Compound, Space group, Case, Method, Remark, Result, measured
Sr2PtZn3Ge4, P-4m2, -, r2SCAN meta-GGA, -, a-axis lattice constant 4.392 angstrom; unit-cell parameter c 10.41 angstrom, -
Al2PdPtZr2, P-6m2, "point defect Cu_Pd, 1 out of 6", r2SCAN meta-GGA, "doubtful: the cells may differ in a second way, such as a distortion that only some of them made, so their differences needn't come from the stated change", a-axis lattice constant 4.483 angstrom; unit-cell parameter c 5.972 angstrom; mean dopant–neighbour distance over the 11 closest atoms 2.898 angstrom; atomic volume change ΔΩ/Ω0 0.557 %, -
PdPt2Si4, R-3m, "neutral point defect N_i, relative to the pure elements, supercell of 28 atoms", DFT (PBEsol), -, energy of formation 0.86 eV, -
AuBa2Mg, R3m, "(11-20) surface plane, thickness t = 4.7 Å", HSE06 hybrid DFT, doubtful, N(E) within ~0.2 eV of EF 0.765 states/eV per atom, -
VRhSb, F-43m, "(110) surface, 6.4 Å film", PBEsol+DMFT, -, maximum long-time d-shell magnetic moment in the paramagnetic phase 1.920 Bohr magnetons; maximum short-time (τ = 0) d-shell moment 2.582 Bohr magnetons; quasi-particle mass in units of the bare band mass 3.063, -
Fe11Si5, Pm-3m, -, mTASK, -, N(E) within ~0.4 eV of EF 0.630 states/eV per atom; spin polarization P close to the Fermi level -55.61 %; highest spin moment of any atom 2.723 Bohr magnetons, -
ordered ZnS0.625Se0.375, Pmm2, "point defect As_Se (site 2 of 2), 1 out of 6", HSE06 hybrid DFT, -, computed largest energy gap near the Fermi level 1.913 eV; computed energy separation between the highest filled and lowest empty states 0.000 eV, -
Ruddlesden–Popper Sr3Ti2O7, I4/mmm, "P substituting for Ti, 1 in 8", r2SCAN meta-GGA, -, substitution energy E_sub 5.37 eV, -
In3NiSc4, P4/mmm, -, r2SCAN meta-GGA, -, N(E) within ~0.4 eV of EF 0.531 states/eV per atom; spin polarization P close to the Fermi level 21.44 %; highest spin moment of any atom 0.432 Bohr magnetons, -
C4SiTi2W, P3m1, "(11-20) surface plane, thickness t = 4.8 Å", DFT (PBEsol), -, valence band maximum below the vacuum level 4.22 eV, -
cubic Nb3Sn, -, "point defect Au_Sn, 1 out of 8", r2SCAN meta-GGA, -, N(E) within ~0.4 eV of EF 1.070 states/eV per atom, -
CdSe, P4_2/mnm, -, DFT (PBEsol), -, stiffness matrix element C44 10.85 GPa; Voigt-Reuss-Hill Poisson ratio ν_VRH 0.411, CdSe (P63mc): Poisson's ratio 0.37